First-principles data

## NiSi2 [Fm-3m, cubic], vacancy-mediated Co diffusion, Ni-site substitutional–vacancy pair, vacancy also on the Ni site
PBEsol on r2SCAN geometries results
remark: not checked against measurements
binding energy of the solute–vacancy pair (positive values mean binding): 0.00 eV

## PbZrO3 [Pbam, orthorhombic], substitutional Si impurity at the Pb site, site 4g, CN = 4 (O), d_avg = 2.50 Å
r2SCAN with HSE06 band edges results
remark: a lower state may be missing; the host's gap is unsure
ε(2+/0) − Ev: 2.97 eV
Ec − ε(2+/0): 0.88 eV

## Si, substitutional Zn atom adjacent to the Co interstitial, ground-state configuration in each charge state
HSE06 results
remark: the spin is unsure
min eig(Pij), elastic dipole tensor, q = +1, EF − E_VBM = 0 (positive for expansion): 0.6 eV
intermediate principal value of the elastic dipole tensor (positive = expansive) for charge state +1, Fermi level at the VBM: 0.6 eV
largest elastic dipole eigenvalue at charge +1, Fermi energy at the valence-band maximum (positive if the lattice expands): 10.5 eV

## amorphous Y2O3 network, one N2 molecule, at one cell's bottleneck, in a ring of 4 Y and 4 O atoms, centred 1.6 Å from the nearest atom of the undisturbed glass, closest contact N to O 2.19 Å, at the transition state
r2SCAN+rVV10 results
remark: a learned potential made the glass; bonds of the glass change; the gas is partly an ion, which semilocal DFT favours; a lower path may be missing
maximum guest harmonic frequency in the frozen-host approximation: 2150 cm^-1
ω_harm of the guest (2nd highest mode, fixed host): 470 cm^-1
3rd highest harmonic vibrational wavenumber of the guest in the rigid glass: 440 cm^-1
rigid-host harmonic frequency ω of guest mode 4 (in descending order of frequency): 270 cm^-1
rigid-host harmonic frequency ω of guest mode 5 (in descending order of frequency): 220 cm^-1

## AlN(10-10) with every surface Al capped by one NH2 and every surface N by one H, reaction N-H* + N-Al(NH2)2* → (N)2Al(NH2)* + NH3 (condensation; following N-H* + AlMe3 → N-AlMe2* + CH4 and then N-AlMe2* + NH3 → N-AlMe(NH2)* + CH4 and then N-AlMe(NH2)* + NH3 → N-Al(NH2)2* + CH4; the grafted Al is bonded to one N and one NH2 of the surface), cell area 0.93 nm²
HSE06-D3(BJ)//r2SCAN+rVV10 results
remark: not checked against measurements
ΔE (reaction, separated products, best site found): 1.63 eV

## amorphous form of InGaZnO4, Ga atom (neighbours O at 1.91, 1.93, 2.05, 2.07 and 2.13 Å; H at 1.62 Å; nearest metal In at 2.97 Å; 1.62 Å from the defect) at an O vacancy with one H 3.5 Å away (charge -1; as H on metal; the missing O was bonded to 3 In and 1 Ga; the metals nearest to the vacant site are In at 1.6 Å, In at 1.8 Å, In at 2.2 Å, Zn at 3.5 Å and Ga at 3.6 Å)
HSE06 ΔSCF on r2SCAN geometries results
remark: not checked against measurements; a learned potential made the glass; metals trap two of the electrons, and in HSE06 such forms are almost never as stable as charge +1; without the cell's charged background, about 0.2 eV higher per unit of positive charge
Ga 2p core-level binding energy shift relative to the Ga average in the defect-free film: -0.43 eV

## reaction Ir(MeCp)(chd)* → Ir(cyclo[C(CH2)CHCHCHCH])(chd)* + H* on Ir(111) precovered with 5.6 CO per nm², 1.61 nm² cell, chd: 1,3-cyclohexadiene
harmonic transition-state theory on rev-vdW-DF2 results
remark: this method missed its lab check on clean surfaces' barriers; includes a transfer of charge that depends on the cell, and is probably overstated; may be too fast, as any rise to the separated fragments isn't counted
lg(k_fwd/s⁻¹) at 200 °C: 6.9
lg(k_fwd/s⁻¹) at 300 °C: 7.8
lg(k_fwd/s⁻¹) at 400 °C: 8.5

## one Ne atom on free-standing graphene with a divacancy, at the transition state for passing through
r2SCAN+rVV10 results
pore expansion (mean in-plane displacement of the nearest atoms away from the guest): 0.19 Å

## monoclinic HfO2 [P2_1/c, monoclinic], substitutional Lu impurity at the Hf site adjacent to a substitutional Lu impurity at the Hf site, -1 charge state, S = 1/2, symmetry close to C1
r2SCAN on HSE06 geometries results
remark: this charge is never the stable one
total hafnium spin population: -0.03 electrons
total lutetium spin population: 0.01 electrons
total oxygen spin population: 1.01 electrons

## amorphous indium-gallium oxide (3:1 In:Ga), O atom (neighbours Ga at 1.85 Å (which has 5 O), In at 2.05 Å (5 O), In at 2.12 Å (5 O); 2.39 Å from the defect) at an O vacancy (charge +2; the missing O was bonded to 3 In and 1 Ga; nearest metals In at 2.2 Å, Ga at 2.2 Å, In at 2.3 Å, In at 2.5 Å and In at 3.3 Å), broadening = 1 eV, energy calibrated to expt. ZnO peak
LAK with a full core hole on r2SCAN geometries results
remark: such values missed their lab check; a learned potential made the glass; the structure isn't a minimum in HSE06
position of the 5th of 5 absorption peaks at the O K edge: 544.8 eV

## amorphous SiO2 surface with 4.1 fluorine atoms per square nanometer, etch step (*O)2SiF2 + HF(g) + NH3(g) → (*O)SiF3 + *OH + NH3(g) (HF breaking the Si-O back bond, with NH3 as the proton's relay; once the site has reacted with 1 HF), Si center, neighbors before reaction F (1.56 Å), F (1.57 Å), O (1.60 Å) and O (1.60 Å), scission of the 1.60 Å bond, 1.45 nm² cell
HSE06-D3(BJ)//r2SCAN+rVV10 with a CCSD(T) cluster correction results
remark: not checked against measurements; one patch of a glass that a learned potential made; one site of one small amorphous model; the surface is metastable, as it has a lower form
E_coads (both molecules before reaction, negative when bound): -0.98 eV
relative energy of the separated products (separated reactants = 0): -0.60 eV
final-state energy relative to the separated reactants (products still adsorbed): -1.11 eV
E_des of the gaseous product: 0.51 eV

## an O vacancy with added 2 H near the interface of orthorhombic HfO2(100) on amorphous SiO2, 0.3 Å into the orthorhombic HfO2 from interface 1
TASK results
remark: one site in one model; a metastable level in HSE06; the passivant doesn't stay bonded at the defect; includes a wider rearrangement of the stack; its depth differs with its charge; the same calculation in HSE06 missed its lab check
trap energy above the o-HfO2 valence band maximum, +4/+3 transition: 3.96 eV
trap energy above the o-HfO2 valence band maximum, +3/+2 transition: 0.79 eV

## bare Pt(111) slab, Cl atom (in Cl4Ta; bonded to Ta, and to Pt of the surface; one of 2 alike) of the adsorbed product of the step TaCl5 → TaCl4* + Cl*, surface coverage 0.94 nm⁻²
r2SCAN ΔSCF on r2SCAN+rVV10 geometries results
remark: not checked against measurements; the program warned about the relaxation's electronic state; the product may have lower forms
ΔEB(Cl 2p3/2) + Φ(adsorbate-free surface), relative to the average over 5 Cl bonded to Ta in gaseous TaCl5: -2.27 eV
initial-state part of the Cl 2p3/2 shift (relative to Cl bonded to Ta in gaseous TaCl5, a mean over 5 such atoms, after adding the adsorbate-free surface's work function): 0.37 eV
final-state (screening) part of the Cl 2p3/2 shift (relative to Cl bonded to Ta in gaseous TaCl5, a mean over 5 such atoms, after adding the adsorbate-free surface's work function): -2.64 eV

## gaseous FeCpEt(CO)2, name: dicarbonyl(cyclopentadienyl)(ethyl)iron
PBE0-D3(BJ)//ωB97X-D3(BJ) results
remark: not checked against measurements; the double hybrid and the other functionals disagree
EA_adiab: 0.34 eV

## *RuOF4 → *RuF4 + *O on Ru(0001) predosed with zinc to 15.7 atoms nm⁻², supercell area of 1.02 nm²
r2SCAN+rVV10//rev-vdW-DF2 results
remark: the same calculation in rev-vdW-DF2 missed its lab check on clean surfaces' barriers; an adsorbed state may be short-lived; the barrier may be far too high, as the path may not begin at the reactant's lowest pose
activation barrier relative to the adsorbed reactant: 0.31 eV

## bare Ta(110), O atom (bonded to H and C, and to 2 Ta of the surface) of intact adsorbed iPrOH, coverage 0.81 per nm²
RPBE ΔSCF on r2SCAN+rVV10 geometries results
remark: at best metastable, as a reacted form is lower
BE(O 1s) relative to the Fermi edge with single-line experimental calibration: 533.63 eV